KGeClF2 [P21/m]; r2SCAN+rVV10; net moment 0.00 μB per atom
Ge3P2 [C2/m], temperature: 300; Boltzmann equation in PET-MAD, on a structure that the potential relaxed and DFT didn't; share of the lattice thermal conductivity that is tunnelling between modes at 300 K by the Boltzmann equation in a learned potential 1 %; share of the heat-carrying phonons' scattering that is by four-phonon collisions at 300 K by the Boltzmann equation in a learned potential 7 %; free path beyond which half of the heat is carried at 300 K by the Boltzmann equation in a learned potential 142.8 nm